According to r2SCAN, an O atom (neighbours Ga at 1.89 Å (which has 4 O), In at 2.12 Å (6 O), Zn at 2.17 Å (4 O), In at 2.19 Å (5 O); 2.78 Å from the defect) at an O vacancy (charge 0; the missing O was bonded to 1 In, 1 Ga and 2 Zn; nearest metals In at 1.7 Å, Zn at 1.9 Å, Zn at 2.1 Å, Ga at 2.6 Å and In at 3.3 Å) in amorphous InGaZnO4 (remark: not checked against measurements; a learned potential made the glass; with the core hole its sign may differ) has an initial-state O 1s core-level shift (CLS) from the mean O binding energy in the defect-free film of 0.81 eV and an initial-state ΔBE(O 1s) vs. the same atom without the defect of 0.30 eV.